{"formula": "InAl2P3", "sg": "P3m1", "case": "+1.2% shear strain between [0001] and [1-100]", "xc": "PBE", "direction-averaged hole mass m_h (harmonic mean) [m₀]": 0.299, "E(ε) − E(0) [meV atom⁻¹]": 0.366, "shear stress σ_s [GPa]": 0.425}
{"formula": "ordered Ge₀.₂Si₀.₈C", "sg": "P3m1", "xc": "GFN1-xTB (tight binding)", "direction-averaged hole mass m_h (harmonic mean) [m₀]": 0.966}
{"formula": "ordered In₀.₅Al₀.₅N", "sg": "P3m1", "case": "biaxially strained by +1.5% in the (0001) plane, cell otherwise fixed", "xc": "PBEsol", "direction-averaged hole mass m_h (harmonic mean) [m₀]": 0.383, "E(ε) − E(0) [meV atom⁻¹]": 6.371, "average of the two in-plane principal stresses (tension taken as positive) [GPa]": 5.012}
{"formula": "BiAuF₄", "sg": "Cmmm", "xc": "r2SCAN+D3(BJ)", "remark": "doubtful", "direction-averaged hole mass m_h (harmonic mean) [m₀]": 2.747}